Calculated properties

Compound & Symmetry & System & experimental value & Theory & Remark & Result \\
\hline
trigonal Li$_{2}$Cd$_{2}$W$_{2}$O$_{9}$ & #165 & - & - & HSEsol & - & formation energy -1.95 eV atom⁻¹ \\
tetragonal BePbP$_{2}$ & #122 & - & - & HSE06 & - & theoretical smallest valence-to-conduction band separation at the same k-point 0.89 eV; theoretical E$_{gap}$ with SO coupling 0.68 eV \\
rhombohedral HgGaSbTe(11-20) surface & #160 & - & - & the study of adsorption in HSE06 (starting from r²SCAN+rVV10's structures) & - & O adsorption energy (HSE06) 0.99 eV; S adsorption energy (HSE06) -0.16 eV; HSE06 adsorption energy of O relative to that of S 1.15 eV \\
rhombohedral Cs$_{4}$CaBr$_{6}$ & #167 & - & - & r²SCAN+rVV10 & - & B$_{0}$ 15 GPa \\
KBaVO4 & Pnma & - & - & r²SCAN & - & net magnetization 0.00 μB per atom \\
LiZnVO4 & R3 & - & LiZnVO4 (spinel, Fd-3m): density = 4.34 g/cm³ (high-pressure spinel form, X-ray density) & r²SCAN+U & - & density 3.43 g cm⁻³; E$_{compound}$ − E$_{competing}$ phases -20 meV/atom \\
orthorhombic Sc$_{4}$Sb$_{3}$Se & #65 & - & - & r²SCAN & - & V/N 24.2 A^3/atom \\
tetragonal Li$_{4}$Ag$_{4}$Au & #139 & - & - & r²SCAN & - & formation energy -0.23 eV atom⁻¹ \\
hexagonal LiZnSb & #186 & - & - & r²SCAN+rVV10 & - & net magnetization 0.00 μB per atom \\
Zr6Co7Al16 & Fm-3m & (211) surface & - & r²SCAN & - & specific surface energy 2.13 J m-2 \\
orthorhombic Y$_{2}$Zr$_{3}$Ge$_{4}$(0 1 0) surface & #62 & - & - & LDA & - & specific surface energy 1.56 J m-2 \\
TbBr & R-3m & (0001) surface & - & r²SCAN+D4 & 4f levels left out & E$_{vac}$ − E$_{VBM}$ 4.68 eV \\